* tetragonal ZnIrBa2N [P4/mmm]: SevenNet-l3i5 (machine-learned potential) elastic constant C44 19.90 GPa, Poisson's ratio (Hill average) 0.290, longitudinal speed of sound in a polycrystal 3.706 km/s, transverse speed of sound in a polycrystal 2.014 km/s, elastic Debye temperature 227.9 K
* VTa3Nb2C3 [P3m1]: DFT (PBEsol) elastic constant C44 86.36 GPa, Poisson's ratio (Hill average) 0.300, longitudinal speed of sound in a polycrystal 5.950 km/s, transverse speed of sound in a polycrystal 3.183 km/s, elastic Debye temperature 447.7 K
* Ta3Co [P4/mmm]: PET-OMat-S (machine-learned potential) elastic constant C44 52.43 GPa, Poisson's ratio (Hill average) 0.396, longitudinal speed of sound in a polycrystal 4.097 km/s, transverse speed of sound in a polycrystal 1.702 km/s, elastic Debye temperature 226.1 K
* hexagonal Bi2ZnCdRb2 [P-6m2]: PET-MAD-S 1.6+D3(BJ) (machine-learned potential) elastic constant C44 13.08 GPa, Poisson's ratio (Hill average) 0.224, longitudinal speed of sound in a polycrystal 2.783 km/s, transverse speed of sound in a polycrystal 1.660 km/s, elastic Debye temperature 165.2 K
* tetragonal AlGaPbTe4 [P4/nbm]: MACE-MPA-0 (machine-learned potential) elastic constant C44 14.85 GPa, Poisson's ratio (Hill average) 0.310, longitudinal speed of sound in a polycrystal 2.655 km/s, transverse speed of sound in a polycrystal 1.393 km/s, elastic Debye temperature 144.0 K
* trigonal In2La3Si [P-3m1]: MACE-MPA-0 (machine-learned potential) elastic constant C44 16.69 GPa, Poisson's ratio (Hill average) 0.361, longitudinal speed of sound in a polycrystal 3.424 km/s, transverse speed of sound in a polycrystal 1.597 km/s, elastic Debye temperature 174.6 K
* ZnIn6SnN8 [P-42m]: PET-OMat-S (machine-learned potential) elastic constant C44 81.71 GPa, Poisson's ratio (Hill average) 0.294, longitudinal speed of sound in a polycrystal 5.466 km/s, transverse speed of sound in a polycrystal 2.955 km/s, elastic Debye temperature 392.9 K
* rhombohedral Be5SSe4 [R3m]: SevenNet-l3i5+D3(BJ) (machine-learned potential) elastic constant C44 37.22 GPa, Poisson's ratio (Hill average) 0.294, longitudinal speed of sound in a polycrystal 5.955 km/s, transverse speed of sound in a polycrystal 3.217 km/s, elastic Debye temperature 422.8 K